First-principles data

gas-phase ligand exchange Pt(MeCp)(CH3)3 + BCl3 → Pt(MeCp)(CH3)2Cl + BCl2CH3 | ωB97X-D3(BJ) | Pt–Cl internuclear separation for the new bond in the first-listed product: 2.32 Å | Mayer bond order of the new Pt-Cl bond in the first product: 0.79 | Hirshfeld charge of Pt in the first product: 0.49 e | length of the newly formed B–C bond in the second product: 1.56 Å | Mayer bond order of the new B-C bond in the second product: 1.21 | q_Hirshfeld(B) in product 2: 0.18 e
single Ti adatom on monolayer h-BN, non-reacted adsorption configuration | r2SCAN+rVV10 (remark: this method missed its lab check) | adatom binding energy Eb, free-atom reference (positive = bound): 0.83 eV